r2SCAN+D3(BJ) predicts that C11H15AuCl2N2O2 (P1, #1) (remark: doubtful) has a hole mass (harmonic mean over directions) of 3.998 m_e.

HSE06+D3 predicts that PbH3Br (Cmc21, #36) (under 7.5 GPa pressure) (remark: doubtful) has a hole mass (harmonic mean over directions) of 0.644 m_e.

EV93 predicts that MgCd2Te3 (Cc) (-0.5% uniaxial strain along [010]) has a hole mass (harmonic mean over directions) of 0.332 m_e.

rev-vdW-DF2 predicts that H2TeNF5 (P21, #4) has a hole mass (harmonic mean over directions) of 4.731 m_e.

DFT (r2SCAN) predicts that CaHgAs (C2/m) has a hole mass (harmonic mean over directions) of 0.330 m_e, a shear modulus (Hill average) of 22.95 GPa, a Young's modulus (Hill average) of 59.77 GPa, a Poisson's ratio (Hill average) of 0.302, a longitudinal speed of sound in a polycrystal of 3.450 km/s and a transverse speed of sound in a polycrystal of 1.838 km/s.

rVV10 predicts that C4H5N3O2 (P1, #1) (under 2 GPa pressure) (remark: doubtful: it relaxed to a cell whose proportions differ from the given one's by over 8%) has a hole mass (harmonic mean over directions) of 1.250 m_e.

GLLB-SC predicts that orthorhombic cadmium diphosphide (under 2 GPa pressure) has a hole mass (harmonic mean over directions) of 0.581 m_e.

rVV10 predicts that carbon disulfide (CS2) (Cmce, #64) (under 2 GPa pressure) (remark: doubtful: two programs disagree under rVV10) has a hole mass (harmonic mean over directions) of 0.829 m_e.